Within r2SCAN meta-GGA, a (100)-oriented Ag2CuPS4 surface (I-4, tetragonal) (5.5 Å thick) is found to have a mean distance to the nearest neighbour of 2.160 Å, a distance between the film's outermost nuclei of 6.009 Å and a shortest distance between two atoms of 1.995 Å.
The (100) surface of IrAu2Zn5 (I4/mmm) (6.0 Å film) was studied in r2SCAN meta-GGA, where its mean distance to the nearest neighbour equals 2.592 Å and its shortest distance between two atoms equals 2.505 Å.